crystal, symmetry, case, method, result, experiment
Y2S3, "R-3, No. 148", -, r²SCAN, calculated band gap 2.72 eV, "Y2S3 (monoclinic, P21/m): band gap 2.58 eV"
CdZn2S3, "Cc, No. 9", -, GGA-PBEsol, volume per atom 20.9 Å³/atom, -
Sr3CaO4, "Pm-3m, No. 221", uniaxial strain ∥ [001]: -0.5%, rigid-ion Morse (force field), volume per atom 16.1 Å³/atom, -
PbZn3Se2Te2, Amm2, -, HSE06, calculated band gap 1.56 eV, -
Al3NPAs, Imm2, "-3% biaxial strain in the (001) plane, other dimensions held", GGA-PBEsol, strain energy Es 25.33 meV per atom; avg. in-plane stress (+ = tension) -8.440 GPa, -
SrPtO3, "Imma, No. 74", (100)-plane biaxial strain: +1%, MACE-MPA-0 (machine-learned potential), strain energy Es 1.967 meV per atom; avg. in-plane stress (+ = tension) 2.394 GPa, -
MoAl7, "P2/m, No. 10", -, TPSS, volume per atom 15.7 Å³/atom, -
CdScS2, "R-3m, No. 166", -, HSE06, elastic stiffness constant C13 18.49 GPa; elastic stiffness constant C33 65.87 GPa; elastic stiffness constant C44 6.91 GPa; νH 0.325; longitudinal sound speed in the polycrystalline material 3.894 km/s; polycrystalline transverse sound velocity 1.983 km/s, -